Computed values

At the r2SCAN+rVV10 level, the (001) face of tetragonal silver zinc indium telluride (AgZnInTe<sub>3</sub>) (I-42d) shows a surface energy σ of 0.5 J m-2.
At the r²SCAN level, orthorhombic chromium manganese boride (CrMnB<sub>3</sub>) (Cmcm) shows a modulus of rigidity (G) of 178 GPa and a Young's modulus (Y) of 407 GPa.